Calculated properties

Formula; Space group; Functional; Volume [Å³/atom]
trigonal CdCl₆CsTl; P312; LDA; 32.2